Calculated properties

reduced-density amorphous InGaZnO4 (ρ = 5.24 g cm⁻³), O atom (bonded to 2 In and 2 Zn at 1.92 to 2.23 Å), undefected host, quenched structure no. 5 by r²SCAN with semicore states (remark: such values missed their lab check; a learned potential made the glass) => quadrupole coupling C_Q of ¹⁷O 1.63 MHz